First-principles data

ωB97X-D3(BJ) run on gas-phase abstraction Co(tmeda)Cl2 + H → Co(tmeda)Cl + HCl, tmeda: tetramethylethylenediamine finished: internuclear separation of the reacting Co–Cl bond in the first reactant = 2.21 Å, MBO of the reacting Co–Cl bond in reactant 1 = 0.85, first reactant's Hirshfeld charge on cobalt = 0.26 e
ωB97X-D3(BJ) run on gas-phase insertion Co(tmeda)Cl2 + SiH2 → Co(SiH2Cl)(tmeda)Cl, tmeda: tetramethylethylenediamine finished: interatomic distance of the former Co–Cl bond in the product = 3.67 Å, residual Co···Cl Mayer bond order in the product after cleavage of that bond = 0.03, length of the new cobalt–silicon bond in the reaction product = 2.40 Å, Mayer bond order (MBO) of the newly formed Co–Si bond in the product = 0.89, length of the new silicon–chlorine bond in the reaction product = 2.14 Å, Mayer bond order (MBO) of the newly formed Si–Cl bond in the product = 0.91
ωB97X-D3(BJ) run on gas-phase protolysis CoCp(CO)2 + HCl → CoCl(CO)2 + CpH finished: length of the newly formed Co–Cl bond in the first product = 2.14 Å, MBO(Co–Cl) for the new bond in the first product = 0.91, q_Co (Hirshfeld, product 1) = 0.17 e, length of the newly formed H–C bond in the second product = 1.11 Å, Mayer bond order of the new H-C bond in the second product = 0.92
ωB97X-D3(BJ) run on the gas-phase abstraction CoCl2 + SiH3 → CoCl + SiH3Cl finished: internuclear separation of the reacting Co–Cl bond in the first reactant = 2.09 Å, MBO of the reacting Co–Cl bond in reactant 1 = 1.13, first reactant's Hirshfeld charge on cobalt = 0.44 e
ωB97X-D3(BJ) run on intermediate of the gas-phase ligand exchange Co(tmeda)Cl2 + BH3 → CoH(tmeda)Cl + BH2Cl, quartet, with both the old and the new bonds; tmeda: tetramethylethylenediamine finished: interatomic distance R(Co-Cl) for the bond cleaved during the reaction = 2.33 Å, bond order (Mayer) of the Co–Cl bond broken on going from reactants to products = 0.56, interatomic distance R(B-H) for the bond cleaved during the reaction = 1.25 Å, bond order (Mayer) of the B–H bond broken on going from reactants to products = 0.72, d(Co–H) for the bond formed by the reaction = 1.88 Å, Mayer bond index of the Co-H bond that the reaction creates = 0.23
ωB97X-D3(BJ) run on gaseous CoCl2(SMe2)⁺, quintet, cation of: dichloro(dimethyl sulfide)cobalt (remark: a ground state's spin is unsure) finished: Co–Cl distance (center to ligand) = 2.048 Å, Co–S distance = 2.338 Å, Cl–Co–Cl angle = 137 deg, Cl-Co-S bond angle = 110 deg
ωB97X-D3(BJ) run on gaseous CoCl2(PH3)⁻, triplet, anion of: dichloro(phosphine)cobalt finished: Co–Cl distance (center to ligand) = 2.259 Å, Co–P distance = 2.201 Å, Cl–Co–Cl angle = 144 deg, smallest ∠(Cl–Co–P) = 106 deg, largest angle subtended at Co by Cl and P = 110 deg